Simulation summary

r2SCAN+U predicts that Ca2FeNbO6 in P21/c (remark: without LO-TO splitting) has a highest Γ-point phonon frequency of 791 1/cm.